Computed values

AlBNSb(11-20) slab [R3m], 6.8 Å thick film by LDA → conduction band minimum below the vacuum level 4.2 eV
SnGeSi₄(010) slab [Imm2], slab thickness 6.0 Å, H-passivated by PBEsol → film thickness t between the outermost non-hydrogen atom centers 4.089 Å, d_min (non-H atoms only) 2.341 Å
ordered Ga₀.₄Al₀.₆Sb [R3m], neutral Sb vacancy (V_Sb) (site 1 of 5), 30-atom host supercell, chemical potentials taken from the elemental phases by PBE+D3(BJ) (remark: doubtful: it includes the strain energy of another functional's geometry) → defect formation energy 2.9 eV
B2 ruthenium aluminide [Pm-3m] by r2SCAN → density of states within about 0.4 eV of the Fermi energy 0.674 states/eV per atom
Cr3Ge [Pm-3n], V substituting for Cr, 16.7% V by r2SCAN+rVV10 → density of states within about 0.4 eV of the Fermi energy 0.645 states/eV per atom
Sn2GeSi [P3m1] by PBEsol → lattice parameter a 4.240 Å, lattice parameter c 14.16 Å
ferroelectric orthorhombic zirconia(100) slab, 10.6 Å thick film by HSE06@PBE → valence band maximum below the vacuum level 8.3 eV
PbSnGe₂Se₄ [Pm] by rVV10 → CBM effective mass 0.26 m_e
ZrHfBr₄Cl₄ [P2] by PBE+D3(BJ) → ΔE_mix vs. P2 HfZrCl₈ and P2 HfZrBr₈ 0.305 meV atom⁻¹
PtRhO₄ [Cmmm], neutral Rh on the Pt site (Rh_Pt), 24-atom host supercell, chemical potentials taken from the elemental phases by LDA (remark: doubtful: it includes the strain energy of another functional's geometry) → defect formation energy -1.1 eV
PbBr2 [P63mc], sheet, 2 layers by rev-vdW-DF2 → cleavage energy Ecl 0.2 J/m2
zinc-blende InP [F-43m] by PBE → isotropic aggregate VP 4.707 km/s, aggregate shear-wave velocity VS 2.618 km/s, θD^el 291.4 K [lab value: longitudinal speed of sound 5.16 km/s, transverse speed of sound 3.1 km/s (zincblende, 300 K), Debye temperature 425 K (quoted as acoustic-phonon Debye temperature, approximate)]
PbCu₇AgN₃ [Cm], near configuration by PBEsol (remark: doubtful: the cells may differ in a second way, such as a distortion that only some of them made, so their differences needn't come from the stated change) → closest separation of the Pb atom pair 4.496 Å
YSc2AlN4 [P2/m] by LDA → lattice parameter a 5.464 Å, b-axis length 3.157 Å, lattice parameter c 5.501 Å
normal spinel lithium tetrachlorozincate by PBEsol → ΔEf -1.6 eV per atom
Ca2MgPdZn [Imm2], (100) surface, 4.4 Å film by PBEsol (remark: doubtful) → density of states within about 0.2 eV of the Fermi energy 0.538 states/eV per atom